formula, symmetry, system, method, result
Co(OH)2, C2/m, -, r²SCAN+U+rVV10, hole effective mass along the b axis 0.80 m0; m_h* along a 3.8 m0
BaLa₃Mg₄, "Pmmm, orthorhombic", -, r²SCAN, (ρλ)_max (worst transport axis) 31.2 ×10⁻¹⁶ Ω m²
TlErCr₂O₈, "P3̄m1, trigonal", -, r²SCAN, thallium electric field gradient (V_zz) -10.2 ×10²¹ V/m²; EFG asymmetry parameter η at the Tl site 0.00; chromium electric field gradient (V_zz) -0.65 ×10²¹ V/m²; EFG asymmetry parameter η at the Cr site 0.00; Cr quadrupolar coupling constant C_Q (absolute value) 2.35 MHz; Cr NQR frequency ν_NQR (highest line) 1.18 MHz
monoclinic NdNbO₄, -, -, r²SCAN shifted to the HSE06 gap, "refractive index along the b axis at 589 nm 2.07; n (λ = 589 nm, E nearly ⊥ bc) 2.11; RI at 589 nm (7° from the c axis) 2.18"
NaCuCrSe₃, "P2₁/m, monoclinic", -, r²SCAN, nearest-neighbour bond length d(Cu–Se) 2.36 Å; nearest-neighbour bond length d(Cr–Se) 2.54 Å; nearest-neighbour bond length d(Na–Se) 3.01 Å
ScCo₆Ge₆, "P6̄2m, hexagonal", -, r²SCAN, occupation n_4p per Ge atom 2.9; band center ε_4p − E_F of occupied Ge states -4.31 eV
Hf3TaN2, Cmcm, -, r²SCAN, colour parameter L* 71; a* (CIELAB colour) 4; b* coordinate in CIELAB colour space -5; colour coordinate C* (CIELAB) 6
In₄SnS₄, "Pa3̄, cubic", -, r²SCAN+rVV10, stiffness matrix element C11 49.5 GPa; stiffness matrix element C12 24.6 GPa; stiffness matrix element C44 22.4 GPa
Sc₂Ir₃Ga, "P3̄m1, trigonal", -, r²SCAN, incompressibility 200 GPa
Y₃Si₂O₆Cl₅, "C2/m, monoclinic", -, r²SCAN, calculated electronic band gap 5.2 eV
Cs₃KBi₂O₅, "Cm, monoclinic", -, r²SCAN+rVV10, hole mass 11° off [101̄] 5.7 m0; hole effective mass along the b axis 8.2 m0; m_h* (25° from c*) 10 m0
In3Se2, Fdd2, -, r²SCAN+rVV10, (ρλ)_max (worst transport axis) 70.3 ×10⁻¹⁶ Ω m²
FrEuMo₂O₈, "P3̄m1, trigonal", -, r²SCAN+U, occupation n_5d per Eu atom 1.1; mean energy of the filled europium 5d states measured from the valence band edge -2.76 eV; occupation n_4f per Eu atom 6.1; mean energy of the filled europium 4f states measured from the valence band edge -0.73 eV; occupation n_4d per Mo atom 3.4; mean energy of the filled molybdenum 4d states measured from the valence band edge -3.55 eV
La2PdTe3, Pnma, -, r²SCAN+SOC, r2SCAN E_g w/ SOC 0.41 eV
Ba₂ZrVO₆, "I4/mmm, tetragonal", -, HSE06, calculated min. direct gap 2.26 eV
Na₄Mg(SCN)₆, "P3̄1c, trigonal", -, r²SCAN, average Na Bader charge 0.89 e; average Mg Bader charge 1.78 e; average C Bader charge 0.54 e; average N Bader charge -1.50 e; average S Bader charge 0.07 e
LuAuAl, "P6̄2m, hexagonal", -, r²SCAN, enthalpy of formation -0.8 eV/atom
Ti₄Pt₂In₅, "P2/m, monoclinic", -, r²SCAN, occupation n_5p per In atom 2.3; band center ε_5p − E_F of occupied In states -3.38 eV
CsMnHP3O10, C2, -, r²SCAN+U, electron effective mass for density of states calculations 1.6 m0; effective density of states at the conduction band edge at 300 K 5.1e+19 per cm³; energy difference from the first conduction band to the next with the same spin 2.68 eV; effective mass of holes 5.0 m0; valence band DOS mass 4.5 m0; VB effective density of states at 300 K 2.4e+20 per cm³
RbMnNpS₄, "P2₁/m, monoclinic", -, HSE06, calculated electronic band gap 0.5 eV
Ag₃Sc₃ZrS₈, "R3̄m, rhombohedral", -, r²SCAN shifted to the HSE06 gap, calculated offset of the absorption onset above the band gap 0.35 eV; photon energy at which the direct absorption coefficient reaches 10 μm⁻¹ 2.89 eV; direct contribution to the absorption coefficient at 589 nm 0.00 per μm; limiting efficiency of a 0.5-micrometre-thick solar cell based on the direct absorption spectrum 11.0 %
LaSeF, "P6₃/mmc, hexagonal", -, r²SCAN, ΔE(VB1–VB2) 0.00 eV
C14H12AgN3O5, P-1, -, HSE06, calculated electronic band gap 3.4 eV
Nb3RuPt2, Pmma, 99Ru Mössbauer spectrum, r²SCAN, "δ_IS (Ru, rel. to Ru metal) 0.08 mm/s; quadrupole coupling eQV_zz at the Ru site -0.48 mm/s; ruthenium electric field gradient (V_zz) -6.14 ×10²¹ V/m²; EFG asymmetry parameter η at the Ru site 0.25"
CaGe₂NbO₇, "C2, monoclinic", -, r²SCAN, net magnetic moment μ 0.1 μB per atom
Sc₆GeTe₂Se₃, "C2/m, monoclinic", -, r²SCAN, occupation n_5s per Te atom 1.7; band center ε_5s − E_F of occupied Te states -12.67 eV; occupation n_5p per Te atom 4.7; band center ε_5p − E_F of occupied Te states -4.23 eV; occupation n_4p per Se atom 4.8; band center ε_4p − E_F of occupied Se states -5.06 eV
RbTlCdF4, I4mm, -, r²SCAN, m_h (∥ ab) 1.5 m0
CaPdZn₃, "Cmcm, orthorhombic", -, r²SCAN, reflectivity (450 nm) 56 %; reflectivity (550 nm) 71 %; reflectivity (633 nm) 73 %; reflectivity (650 nm) 73 %
Y4RhPd3, Pmm2, -, r²SCAN, average Y Bader charge 1.64 e; average Rh Bader charge -1.78 e; average Pd Bader charge -1.59 e
C₁₅H₂₀N₂O₃, "Cc, monoclinic", -, r²SCAN+rVV10, nearest-neighbour bond length d(H–O) 0.98 Å; nearest-neighbour bond length d(H–N) 1.06 Å; nearest-neighbour bond length d(C–H) 1.08 Å; nearest-neighbour bond length d(C–O) 1.25 Å; nearest-neighbour bond length d(C–N) 1.34 Å; shortest C–C distance 1.36 Å
La₃Co₂Sn₇, "Cmmm, orthorhombic", -, r²SCAN, average imaginary part of the interband relative permittivity (800–2500 nm) 32
V₂RhIr₅, "Amm2, orthorhombic", -, r²SCAN, V-3d N(E_F) per eV per V atom 0.29; Rh-4d N(E_F) per eV per Rh atom 0.37; Ir-5d N(E_F) per eV per Ir atom 0.35